At the hybrid DFT (HSE06) level, the (100) face of tetragonal rubidium gallium iodide Rb4GaI5 in I4 (thickness t = 11.2 Å) shows a computed electronic band gap of 4.09 eV.

At the hybrid DFT (HSE06) level, the (101) face of tetragonal ScV2Ga4 intermetallic in I4/mmm (thickness t = 16.0 Å) shows a computed electronic band gap of 0.00 eV.

According to DFT (r2SCAN), the (11-20) face of trigonal RuRhCoAl intermetallic in P3m1 (thickness t = 5.4 Å) has a computed electronic band gap of 0.00 eV.

According to r2SCAN+D3(BJ)-ATM, the (11-20) face of rhombohedral YAlCO in R-3m (thickness t = 8.6 Å) has a computed electronic band gap of 1.01 eV.

At the DFT-PBEsol level, the (010) surface of Cd4HgS4Se in Cm (8.3 Å film) shows a computed electronic band gap of 1.38 eV.

At the optB86b-vdW level, the (11-20) face of trigonal palladium cobalt nickel germanide PdCo2NiGe2 in P3m1 (thickness t = 4.0 Å) shows a computed electronic band gap of 0.00 eV.

According to r2SCAN+D3(BJ), a sheet of OsOCl2 in Immm (1 layer) has a computed electronic band gap of 0.00 eV.

According to DFT-PBEsol, the (110) face of tetragonal Mo3Cr intermetallic in P4/mmm (thickness t = 4.3 Å) has a computed electronic band gap of 0.00 eV.